{"compound": "Sc2Ni2Ge", "space_group": "Immm", "method": "r²SCAN", "lowest optical phonon at the zone centre (negative if imaginary) [cm⁻¹]": 120.5}
{"compound": "Zn2HgSe3", "space_group": "Imm2", "method": "Stillinger-Weber (force field)", "lowest optical phonon at the zone centre (negative if imaginary) [cm⁻¹]": 67.56}
{"compound": "GaAgPd2", "space_group": "I4/mmm", "method": "HSE06", "lowest optical phonon at the zone centre (negative if imaginary) [cm⁻¹]": 116.7}
{"compound": "magnesium selenate", "space_group": "I-4", "method": "PBEsol", "lowest optical phonon at the zone centre (negative if imaginary) [cm⁻¹]": 94.66, "mean electronic relative permittivity": 2.209, "long-wavelength refractive index (mean over directions)": 1.486, "birefringence (extraordinary less ordinary index)": 0.007}
{"compound": "W2B3", "space_group": "Imm2", "method": "SevenNet-l3i5 (machine-learned potential)", "lowest optical phonon at the zone centre (negative if imaginary) [cm⁻¹]": 87.26}
{"compound": "Zr4NiCu", "space_group": "Cmmm", "system": "on the lattice of Zr4PdCu", "method": "MACE-MPA-0 (machine-learned potential)", "lowest optical phonon at the zone centre (negative if imaginary) [cm⁻¹]": -34.19}
{"compound": "wurtzite gallium phosphide", "system": "+0.5% isotropic strain within the (11-20) plane", "observed": "unstrained GaP (F-43m): refractive index 3.2 (298 K); unstrained GaP (cubic, F-43m): electronic permittivity 9.1", "method": "r²SCAN", "lowest optical phonon at the zone centre (negative if imaginary) [cm⁻¹]": 82.52, "mean electronic relative permittivity": 9.228, "long-wavelength refractive index (mean over directions)": 3.038}
{"compound": "RhGe2", "space_group": "I4/mcm", "method": "HSE06", "lowest optical phonon at the zone centre (negative if imaginary) [cm⁻¹]": 105.6}